* intermetallic Pd₃Zn₄ (I4/mmm): r2SCAN formation energy -0.51 eV per atom
* yttrium hafnium nitride Y₅HfN₆ (C2/m): r2SCAN formation energy -1.98 eV per atom
* intermetallic OsIr₃Al₄ (R3̄m): r2SCAN formation energy -0.95 eV per atom
* calcium platinum oxide CaPt₆O₈ (Pm3̄): SCAN formation energy -1.07 eV per atom
* Y4RhAl12 (Im-3m): r2SCAN formation energy -0.58 eV per atom
* copper gallium sulfide Cu₃GaS₄ (Amm2): r2SCAN formation energy -0.52 eV per atom
* scandium aluminum nitride ScAl₁₆N₁₇ (Cmc2₁): r2SCAN formation energy -1.64 eV per atom
* RbSc2NbO6 (C2/m): PBE0 formation energy -3.11 eV per atom
* Ca₄Pb₆Si₆O₂₁Cl₂ (P6₃/m): r2SCAN+rVV10 formation energy -2.66 eV per atom
* intermetallic ZnGaAl₂ (P4/mmm): r2SCAN+rVV10 formation energy 0.07 eV per atom
* PbSn₂PoTe₂ (I4/mmm): r2SCAN+rVV10 formation energy -0.29 eV per atom
* Hf2B2C (P63/mmc): r2SCAN formation energy -1.04 eV per atom
* intermetallic Ca₅Sm₂Rh (R3̄m): r2SCAN formation energy -0.20 eV per atom
* niobium molybdenum beryllium carbide Nb₂MoBe₂C₄ (R3̄m): r2SCAN formation energy -0.31 eV per atom
* Al₄GeSiAs₄ (P3m1): HSE06 formation energy -0.47 eV per atom
* strontium rhenium oxide Sr₄Re₆O₁₉ (Pn3̄): r2SCAN formation energy -2.18 eV per atom
* cesium rubidium tantalum oxide Cs₂RbTaO₄ (R3̄): PBE0 formation energy -2.26 eV per atom
* WFe2B3 (Cmcm): r2SCAN formation energy -0.26 eV per atom
* Li₂LaScCd₂Sb₄ (P3̄m1): PBEsol formation energy -0.60 eV per atom
* FeZn3 (Pmmn): r2SCAN formation energy 0.06 eV per atom
* LuCu6Ta7O22 (P-1): r2SCAN+U formation energy -2.58 eV per atom
* mercury cadmium selenide HgCd₃Se₈ (R3̄): r2SCAN+rVV10 formation energy -0.37 eV per atom
* NaTa₂CN₂ (P3̄m1): r2SCAN formation energy -0.94 eV per atom
* copper zinc scandium telluride Cu₃ZnScTe₄ (P4̄3m): r2SCAN formation energy -0.46 eV per atom
* MgAl₂BiSbTe (P3m1): r2SCAN+rVV10 formation energy -0.38 eV per atom
* niobium germanide NbGe (Cmcm): r2SCAN formation energy -0.27 eV per atom
* MgPdCu3Bi (R3m): r2SCAN formation energy -0.12 eV per atom
* LiBeSc2Ti4N7 (R3m): r2SCAN formation energy -1.75 eV per atom
* tungsten molybdenum sulfide WMoS₄ (P6̄m2): vdW-DF-cx formation energy -0.94 eV per atom
* chromium oxide CrO₂ (Pbcn): r2SCAN+U formation energy -2.04 eV per atom; vs lab value: CrO2 (P42/mnm): formation enthalpy = -582 kJ/mol (298 K)
* BiSbS3 (P21/m): r2SCAN formation energy -0.34 eV per atom
* intermetallic Ti₂MoCu (P4/nmm): r2SCAN formation energy -0.11 eV per atom